Computed values

According to transition-state theory on RPBE//r2SCAN+rVV10, the etch step (*Ge)2(*GeH)Si(OH) + H2O(g) + H2O(g) → (*Ge)2Si(OH)2 + *GeH2 + H2O(g) (H2O breaking the Si-Ge dimer bond, with a second H2O as the proton's relay) on Si0.5Ge0.5(100)-(2×1):H (one H per dimer atom) (central Si with r(Si–O) = 1.66 Å and r(Si–Ge) = 2.39, 2.39, 2.46 Å before reaction, scissile bond 2.46 Å, A_cell = 1.22 nm²) (remark: r2SCAN+rVV10 missed its lab check on barriers; one random arrangement of the alloy) has a log10 of the rate constant of crossing the barrier in s⁻¹ (from the adsorbed state, 25 °C) of -11.4 and a log10 of the rate constant of crossing the barrier in s⁻¹ (from the adsorbed state, 250 °C) of -1.8.

At the transition-state theory on rev-vdW-DF2//r2SCAN+rVV10 level, the reaction O-Sn(NMe2)3* + OH → O-Sn(NMe2)2(OH)* + NMe2 (ligand's substitution by a radical; following O-H* + Sn(NMe2)4 → O-Sn(NMe2)3* + HNMe2; the grafted Sn is bonded to one O of the surface) on α-cristobalite SiO2(101) with 4.9 single silanols per nm² (1.63 nm² cell) (remark: not checked against measurements; an electron probably moves on adsorption; the products lie above the transition state; the saddle may be that of another motion; the surface has already gained unpaired spins) shows a log10 of the rate constant of crossing the barrier in s⁻¹ (from the adsorbed state, 100 °C) of 8.3, a log10 of the rate constant of crossing the barrier in s⁻¹ (from the adsorbed state, 200 °C) of 9.2, a log10 of the rate constant of crossing the barrier in s⁻¹ (from the adsorbed state, 300 °C) of 9.8 and a log10 of the rate constant of crossing the barrier in s⁻¹ (from the adsorbed state, 400 °C) of 10.2.

At the transition-state theory on HSE06-D3(BJ)//r2SCAN+rVV10 level, the etch step (*N)SiF3 + H2O(g) + H2O(g) → *NH + H2O(g) + SiF3(OH)(g) (H2O breaking the last Si-N back bond, with a second H2O as the proton's relay; once the site has reacted with 2 HF; the site also has a dative bond) on β-Si3N4(0001) with surface densities of 6.0 NH2/nm² and 6.0 NH/nm² (cell area 1.50 nm²) (remark: r2SCAN+rVV10 missed its lab check on barriers; a higher saddle may lie on the way; other bonds change too; the reference surface relaxed to a lower form) shows a log10 of the rate constant of crossing the barrier in s⁻¹ (from the adsorbed state, 25 °C) of -6.7, a log10 of the rate constant of crossing the barrier in s⁻¹ (from the adsorbed state, 250 °C) of 0.5 and a log10 of the rate constant of crossing the barrier in s⁻¹ (from the adsorbed state, 600 °C) of 4.2.

According to transition-state theory on HSE06-D3(BJ)//r2SCAN+rVV10, the reaction SiH4(g) → SiH3* + H* (dissociative adsorption) at the two atoms of one dimer (bare Si and bare Si) on clean silicon (001) surface with a 2×1 reconstruction (surface supercell of 2.36 nm²) (remark: r2SCAN+rVV10 missed its lab check on barriers) has a log10 of the rate constant of crossing the barrier in s⁻¹ (from the adsorbed state, 800 °C) of 10.8 and a log10 of the rate constant of crossing the barrier in s⁻¹ (from the adsorbed state, 1000 °C) of 11.0.

According to transition-state theory on rev-vdW-DF2//r2SCAN+rVV10, the etch step *WO2Cl + *Cl → WO2Cl2(g) (the W is an adatom, and takes Cl from the terrace) on W(110) at a terrace loading of 5.3 Cl/nm² (cell area 1.13 nm²) (remark: not checked against measurements; a higher saddle may lie on the way; the products lie above the transition state) has a log10 of the rate constant of crossing the barrier in s⁻¹ (25 °C) of -4.5, a log10 of the rate constant of crossing the barrier in s⁻¹ (250 °C) of 2.7 and a log10 of the rate constant of crossing the barrier in s⁻¹ (600 °C) of 6.6.

According to transition-state theory on HSE06-D3(BJ)//r2SCAN+rVV10, the etch step *AlCl + *OH + HF(g) + HF(g) → *AlCl-F + HF(g) + H2O(g) (HF turning OH into H2O, with a second HF as the proton's relay) on chlorinated α-Al2O3(0001), with 5.1 terminal Cl and 5.1 bridging OH per nm² (1.37 nm² cell) (remark: not checked against measurements) has a log10 of the rate constant of crossing the barrier in s⁻¹ (from the adsorbed state, 25 °C) of -11.5, a log10 of the rate constant of crossing the barrier in s⁻¹ (from the adsorbed state, 250 °C) of -1.5 and a log10 of the rate constant of crossing the barrier in s⁻¹ (from the adsorbed state, 600 °C) of 3.8.

According to transition-state theory on rev-vdW-DF2//r2SCAN+rVV10, the reaction Be (adatom) + Ga (top layer) → Be (top layer) + Ga (adatom) (an adatom's exchange into the top layer) on clean GaN (10-10) facet (surface supercell of 1.32 nm²) (remark: not checked against measurements) has a log10 of the rate constant of crossing the barrier in s⁻¹ (700 °C) of 10.8, a log10 of the rate constant of crossing the barrier in s⁻¹ (900 °C) of 11.2 and a log10 of the rate constant of crossing the barrier in s⁻¹ (1100 °C) of 11.5.

According to transition-state theory on HSE06-D3(BJ)//r2SCAN+rVV10, the reaction CH3* + H* → CH4(g) (recombinative desorption) at a threefold atom at the trench's edge and the dimer atom that it bears (Ga-CH3 and As-H) on otherwise clean (001) surface of GaAs in the β2(2×4) structure (surface supercell of 2.55 nm²) (remark: r2SCAN+rVV10 missed its lab check on barriers; a higher saddle may lie on the way; the surface rearranged as it relaxed) has a log10 of the rate constant of crossing the barrier in s⁻¹ (400 °C) of -0.1, a log10 of the rate constant of crossing the barrier in s⁻¹ (550 °C) of 2.4 and a log10 of the rate constant of crossing the barrier in s⁻¹ (700 °C) of 4.1.

At the transition-state theory on rev-vdW-DF2//r2SCAN+rVV10 level, the reaction Sn (second layer) + Si (top layer) → Sn (top layer) + Si (second layer) (direct exchange between the top two layers; the two bonded atoms swap places directly, with no adatom or vacancy to help) on Cl-covered Si(001)-2×1, strained by −1.5% in its plane (2.29 nm² cell) (remark: not checked against measurements) shows a log10 of the rate constant of crossing the barrier in s⁻¹ (400 °C) of -3.6, a log10 of the rate constant of crossing the barrier in s⁻¹ (600 °C) of 0.5, a log10 of the rate constant of crossing the barrier in s⁻¹ (800 °C) of 3.1 and a log10 of the rate constant of crossing the barrier in s⁻¹ (1000 °C) of 4.9.

At the transition-state theory on r2SCAN+rVV10 level, the etch step *TiCl3 + *Cl → TiCl4(g) (the Ti is an adatom, and takes Cl from the terrace) on Ti(0001) at a terrace loading of 5.1 Cl/nm² (cell area 1.19 nm²) (remark: not checked against measurements; r2SCAN+rVV10's magnetism here may be an artefact; the products lie above the transition state) shows a log10 of the rate constant of crossing the barrier in s⁻¹ (25 °C) of 5.8, a log10 of the rate constant of crossing the barrier in s⁻¹ (250 °C) of 8.9 and a log10 of the rate constant of crossing the barrier in s⁻¹ (600 °C) of 10.6.

According to transition-state theory on HSE06-D3(BJ)//r2SCAN+rVV10 with a CCSD(T) cluster correction, the reaction SiH2Cl2(g) → SiH2Cl* + Cl* (dissociative adsorption) at the two atoms of one dimer (bare Si and bare Si) on hydrogen-covered Si(001)-(2×1) surface, apart from the reaction site, with one carbon atom in the nearest equivalent top-layer site that has no bond to the reaction site (surface supercell of 2.36 nm²) (remark: r2SCAN+rVV10 missed its lab check on barriers) has a log10 of the rate constant of crossing the barrier in s⁻¹ (from the adsorbed state, 800 °C) of 10.4 and a log10 of the rate constant of crossing the barrier in s⁻¹ (from the adsorbed state, 1000 °C) of 10.6.